Calculated properties

* W substituting for Al at the coincidence interface of Al3Sc(111) with N-terminated TiN(111), one solute atom per 0.87 nm², matched at 1:4 surface cells, rotated by 0°, TiN strained by -3.4% and -3.4%: RPBE (remark: not checked against measurements; an idealized interface, with no sites tried inside the TiN; a lower, rearranged form isn't counted) segregation energy from a substitutional site in bulk Al3Sc (negative if bound) (most stable site) -0.09 eV